Mg on Ga's site with added H near the interface of amorphous SiO2 on amorphous InGaZnO4, 2.7 Å into the amorphous InGaZnO4 from interface 1
functional: DFT (r2SCAN)
remark: one site in one model; not checked against measurements
binding energy (positive if bound) relative to interstitial H 6.0 Å into the amorphous InGaZnO4 (Fermi level at the VBM of amorphous InGaZnO4): -0.08 eV
binding energy (positive if bound) relative to interstitial H 6.0 Å into the amorphous InGaZnO4 (Fermi level at mid-gap of amorphous InGaZnO4): 0.51 eV
binding energy (positive if bound) relative to interstitial H 6.0 Å into the amorphous InGaZnO4 (Fermi level at the CBM of amorphous InGaZnO4): 0.51 eV